DFT results

Within r²SCAN molecular dynamics, the recoil ejection of Al from the surface of bare Al(100) surface (single MD trajectory, 12.36 eV outward normal recoil of Al (12 Al-Al surface bonds, depth 2.03 Å below the top atom), cell area 1.27 nm², 0 K) is found to have a largest force drawing Al back toward the surface of 6.11 eV/Å, an outward z-displacement of Al at max. force of 1.25 Å, an exit angle relative to the surface normal as the aluminum breaks free of 0 deg, an in-plane Ek of the Al recoil as it escapes the surface of 0.00 eV, a slab kinetic energy as the Al atom clears the surface of 2.11 eV and a maximum substrate atom displacement at the moment of Al escape of 2.10 Å.